DFT results

Calculations on a-GaInTe₃ with r2SCAN+rVV10 (remark: a learned potential made the glass) yield a density of 5.559 g/cm³, a Young's modulus of 28.8 GPa, a mean coordination of 3.30, a mean bond length of 2.775 Å and a formation energy of -0.311 eV/atom.

With r2SCAN with HSE06's shift, we obtain for a-Ti-Zr-Te-O (cation ratio Ti:Zr:Te = 60:33:7) (remark: a learned potential made the glass) a calculated Tauc gap of 4.07 eV and a refractive index at 633 nm of 2.304.

With r2SCAN with HSE06's shift, we obtain for amorphous Hf52Al32Zr16 oxide (remark: a learned potential made the glass) a calculated Tauc gap of 5.64 eV and a refractive index at 633 nm of 1.983.

Calculations on amorphous Ge26Se74 with r2SCAN+D3 (remark: a learned potential made the glass) yield a formation energy of -0.138 eV/atom.

Calculations on amorphous silicon magnesium yttrium oxide (Mg/(Si+Mg+Y) = 0.36, Y/(Si+Mg+Y) = 0.09) with r2SCAN with HSE06's shift (remark: a learned potential made the glass) yield a calculated Tauc gap of 6.25 eV and a refractive index at 633 nm of 1.613.

With r2SCAN with HSE06's shift, we obtain for amorphous tantalum zirconium hafnium oxide (Zr/(Ta+Zr+Hf) = 0.28, Hf/(Ta+Zr+Hf) = 0.13) (remark: a learned potential made the glass) a calculated Tauc gap of 4.77 eV and a refractive index at 633 nm of 2.144.

With r2SCAN with HSE06's shift, we obtain for amorphous silicon boron aluminum oxide (B/(Si+B+Al) = 0.34, Al/(Si+B+Al) = 0.28) (remark: a learned potential made the glass) a calculated Tauc gap of 6.94 eV and a refractive index at 633 nm of 1.484.

Calculations on amorphous Si58Al33Sr9 oxide with r2SCAN with HSE06's shift (remark: a learned potential made the glass) yield a calculated Tauc gap of 6.61 eV and a refractive index at 633 nm of 1.546.

Calculations on amorphous silicon barium oxide (Si₀.₈₄Ba₀.₁₆O₁.₈₄) with r2SCAN with HSE06's shift (remark: a learned potential made the glass) yield a calculated Tauc gap of 6.51 eV and a refractive index at 633 nm of 1.546.

Calculations on amorphous Co66B24P10 with DFT-r2SCAN (remark: a learned potential made the glass) yield a density of 7.805 g/cm³, a mean coordination of 11.6, a mean bond length of 2.360 Å and a formation energy of -0.0780 eV/atom.

With r2SCAN+rVV10, we obtain for a-Sb-Se-Te-Ag (36 at.% Se, 20 at.% Te and 6 at.% Ag, balance Sb) (remark: a learned potential made the glass) a density of 5.617 g/cm³, a Young's modulus of 21.1 GPa, a mean coordination of 2.90, a mean bond length of 2.752 Å and a formation energy of -0.0981 eV/atom.

With r2SCAN+rVV10, we obtain for amorphous tantalum silicon oxide (Si/(Ta+Si) = 0.27) (remark: a learned potential made the glass) a density of 5.878 g/cm³, a Young's modulus of 70.3 GPa, a mean coordination of the cations of 5.01, a mean bond length of 1.871 Å and a formation energy of -2.98 eV/atom.

With r2SCAN+rVV10, we obtain for a-As-Se-Ga (38 at.% Se and 14 at.% Ga, balance As) (remark: a learned potential made the glass) a density of 4.673 g/cm³, a Young's modulus of 26.3 GPa, a mean coordination of 2.91, a mean bond length of 2.453 Å and a formation energy of -0.154 eV/atom.

Calculations on a-SiBAlLaON (15.9 at.% Si, 9.3 at.% B, 7 at.% Al, 6.6 at.% La, 50.7 at.% O and 10.4 at.% N) with DFT-r2SCAN (remark: a learned potential made the glass) yield a static dielectric constant of 8.28.

With r2SCAN+rVV10, we obtain for a-Se-Te-As (30 at.% Te and 12 at.% As, balance Se) (remark: a learned potential made the glass) a density of 4.809 g/cm³, a Young's modulus of 16.0 GPa, a mean coordination of 2.19, a mean bond length of 2.520 Å and a formation energy of 0.0654 eV/atom.

With r2SCAN+rVV10, we obtain for amorphous Hf$_{29.1}$Mg$_{4.4}$Sr$_{2.9}$O$_{59.8}$N$_{3.8}$ (remark: a learned potential made the glass) a density of 8.637 g/cm³, a Young's modulus of 142 GPa, a mean coordination of the cations of 6.23, a mean bond length of 2.150 Å and a formation energy of -3.51 eV/atom.

Calculations on amorphous zirconium aluminum hafnium oxide (Al/(Zr+Al+Hf) = 0.34, Hf/(Zr+Al+Hf) = 0.3) with r2SCAN with HSE06's shift (remark: a learned potential made the glass) yield a calculated Tauc gap of 5.37 eV and a refractive index at 633 nm of 2.021.

With DFT-r2SCAN, we obtain for Mo-Si-W amorphous alloy (15 at.% Si and 12 at.% W, balance Mo) (remark: a learned potential made the glass) a density of 10.27 g/cm³, a mean coordination of 12.7, a mean bond length of 2.835 Å and a formation energy of 0.145 eV/atom.

Calculations on amorphous barium zirconium silicon oxide (Zr/(Ba+Zr+Si) = 0.34, Si/(Ba+Zr+Si) = 0.26) with DFT-r2SCAN (remark: a learned potential made the glass) yield a static dielectric constant of 14.1.

With r2SCAN+rVV10, we obtain for a-Se-S-Ge-As (25 at.% S, 18 at.% Ge and 12 at.% As, balance Se) (remark: a learned potential made the glass) a density of 3.703 g/cm³, a Young's modulus of 13.6 GPa, a mean coordination of 2.48, a mean bond length of 2.332 Å and a formation energy of -0.138 eV/atom.

Calculations on a-Zr-Ti-O (cation ratio Zr:Ti = 61:39) with r2SCAN+rVV10 (remark: a learned potential made the glass) yield a density of 4.986 g/cm³, a Young's modulus of 143 GPa, a mean coordination of the cations of 6.31, a mean bond length of 2.070 Å and a formation energy of -3.53 eV/atom.

With r2SCAN with HSE06's shift, we obtain for amorphous aluminum boron silicon oxide (B/(Al+B+Si) = 0.37, Si/(Al+B+Si) = 0.26) (remark: a learned potential made the glass) a calculated Tauc gap of 6.80 eV and a refractive index at 633 nm of 1.528.

With r2SCAN with HSE06's shift, we obtain for amorphous Al34Hf26Ti26Sc14 oxide (remark: a learned potential made the glass) a calculated Tauc gap of 4.39 eV and a refractive index at 633 nm of 2.053.

Calculations on a-HfAlMgON (29.9 at.% Hf, 3.7 at.% Al, 2.9 at.% Mg, 54 at.% O and 9.5 at.% N) with DFT-r2SCAN (remark: a learned potential made the glass) yield a static dielectric constant of 18.9.